{"formula": "Cu1 Ga1 P4 Si2", "sg": "I-4, tetragonal", "xc": "DFT (r2SCAN)", "ΔEf [eV per atom]": -0.35}
{"formula": "Gd2BiO2", "sg": "I4/mmm", "xc": "r2SCAN+rVV10", "ΔEf [eV per atom]": -2.91}
{"formula": "Ge3 Hf1 O8", "sg": "P2/c, monoclinic", "xc": "DFT (r2SCAN)", "ΔEf [eV per atom]": -2.23}
{"formula": "H1 Nb18 Sb11 Te31", "sg": "Cm, monoclinic", "case": "no spin", "xc": "r2SCAN+rVV10", "ΔEf [eV per atom]": -0.47}
{"formula": "defect chalcopyrite ZnGa₂Se₄", "xc": "r2SCAN+rVV10", "ΔEf [eV per atom]": -0.76}
{"formula": "Al3 In1 Se8 Zn2", "sg": "C2, monoclinic", "xc": "r2SCAN+rVV10", "ΔEf [eV per atom]": -0.90}
{"formula": "Li1 Ni1 O4 V1", "sg": "Imma, orthorhombic", "xc": "r2SCAN+U", "ΔEf [eV per atom]": -2.13}
{"formula": "Al9 Ba2 Ir9", "sg": "P4/nmm, tetragonal", "xc": "DFT (r2SCAN)", "ΔEf [eV per atom]": -0.91}
{"formula": "P32 Si7 Sn8 Ti1 Zn16", "sg": "P-4, tetragonal", "xc": "r2SCANh", "ΔEf [eV per atom]": -0.35}
{"formula": "Ac1 Sn3", "sg": "P6₃/mmc, hexagonal", "xc": "DFT (r2SCAN)", "ΔEf [eV per atom]": -0.48}
{"formula": "Ta4WC4", "sg": "P4/nmm", "xc": "DFT (r2SCAN)", "ΔEf [eV per atom]": -0.61}
{"formula": "spinel MgRh₂O₄", "xc": "DFT (r2SCAN)", "ΔEf [eV per atom]": -1.51}
{"formula": "As6 Sn2 Sr3 Th2", "sg": "P-3m1, trigonal", "xc": "HSEsol", "ΔEf [eV per atom]": -1.17}
{"formula": "C3 Sn2 Ta2 V2", "sg": "C2/m, monoclinic", "xc": "DFT (r2SCAN)", "ΔEf [eV per atom]": -0.44}
{"formula": "Ge1 Te1", "sg": "P3m1, trigonal", "xc": "rev-vdW-DF2", "ΔEf [eV per atom]": -0.07, "experiment": "Ge1 Te1 (R3m): formation enthalpy = -32.64 kJ/mol (298 K)"}
{"formula": "Ca1 Ga4 La3", "sg": "Pmmn, orthorhombic", "xc": "DFT (PBEsol)", "ΔEf [eV per atom]": -0.56}
{"formula": "pyrochlore Hg₂Nb₂O₇", "xc": "DFT (r2SCAN)", "ΔEf [eV per atom]": -2.01}
{"formula": "LaYCdSe4", "sg": "Imma", "xc": "r2SCAN+rVV10", "ΔEf [eV per atom]": -1.76}
{"formula": "spinel ZnCo₂O₄", "xc": "r2SCAN+U", "ΔEf [eV per atom]": -1.44}
{"formula": "Bi2 Mn3 O11 Y1", "sg": "Pn-3, cubic", "xc": "DFT (r2SCAN)", "ΔEf [eV per atom]": -2.06}
{"formula": "Au1 C1 K1", "sg": "Cmcm, orthorhombic", "xc": "DFT (r2SCAN)", "ΔEf [eV per atom]": -0.20}
{"formula": "Ba1 Cs1 Ge4 Sr2", "sg": "Pmmn, orthorhombic", "xc": "DFT (r2SCAN)", "ΔEf [eV per atom]": -0.58}
{"formula": "As1 Ga1 O3", "sg": "P-1, triclinic", "xc": "r2SCAN+rVV10", "ΔEf [eV per atom]": -1.65}
{"formula": "Fe8 Se18 Sn1", "sg": "Pnnm, orthorhombic", "xc": "r2SCAN+rVV10", "ΔEf [eV per atom]": -0.28}